crystal  space group  case  theory  result
zinc-blende ZnTe  -  uniaxial [001] strain of +1.6%, laterally clamped  DFT-PBE  ⟨dNN⟩ 2.691 Å; smallest first-neighbour distance of tellurium 2.691 Å; longest Te bond length in the first coordination shell 2.691 Å
Fe2CoPt3Ni2  Pmm2  +4.5% shear strain between [001] and [010]  DFT-PBE  ⟨dNN⟩ 2.570 Å; smallest first-neighbour distance of iron 2.549 Å; longest Fe bond length in the first coordination shell 2.792 Å
CsNaPb2Br6  No. 123  using the CsNaPb2I6 cell parameters  DFT-PBEsol  ⟨dNN⟩ 3.362 Å; ⟨dNN⟩ (Br site, 2-fold coordination) 3.121 Å
RuIr  No. 123  under +0.75% shear between [001] and [110]  DFT-PBEsol  ⟨dNN⟩ 2.677 Å; smallest first-neighbour distance of iridium 2.677 Å; longest Ir bond length in the first coordination shell 2.697 Å
Sn4S5Se3  -  nanosheet, uniaxial strain εyy = -0.5%, y in-plane and ⊥ shortest lattice vector  DFT (LDA)  ⟨dNN⟩ 2.580 Å; geometric thickness (center to center of the outermost atoms) 3.065 Å; smallest first-neighbour distance of tin 2.547 Å; longest Sn bond length in the first coordination shell 2.663 Å; transverse in-plane strain ε_trans 0.127 %
Nb5Te4  No. 87  using the Nb5Se4 cell parameters  DFT-r2SCAN  ⟨dNN⟩ 2.692 Å; ⟨dNN⟩ (Te site, 6-fold coordination) 2.761 Å
In2PAs  Pm  +1% biaxial strain in the (001) plane, other dimensions held  DFT-PBEsol  ⟨dNN⟩ 2.589 Å; smallest first-neighbour distance of indium 2.559 Å; longest In bond length in the first coordination shell 2.649 Å
tantalum digermanide (TaGe2)  No. 139  using the WGe2 cell parameters  DFT-PBE  ⟨dNN⟩ 2.731 Å; ⟨dNN⟩ (Ta site, 10-fold coordination) 2.740 Å
Nb3WSi8  No. 71  using the Mo3WSi8 cell parameters  DFT-PBE  ⟨dNN⟩ 2.610 Å; ⟨dNN⟩ (Nb site, 10-fold coordination) 2.632 Å
TiVO4  P-421m  +3% uniaxial strain along [110], other dimensions held  DFT-PBEsol  ⟨dNN⟩ 1.863 Å; smallest first-neighbour distance of vanadium 1.797 Å; longest V bond length in the first coordination shell 2.039 Å
Si5C3Ge2  Imm2  +3% uniaxial strain along [001], other dimensions held  DFT-PBE  ⟨dNN⟩ 2.033 Å; smallest first-neighbour distance of carbon 1.933 Å; longest C bond length in the first coordination shell 1.950 Å
InSbPAs  No. 25  using the InGaPAs cell parameters  DFT-PBEsol  ⟨dNN⟩ 2.455 Å; ⟨dNN⟩ (Sb site, 4-fold coordination) 2.532 Å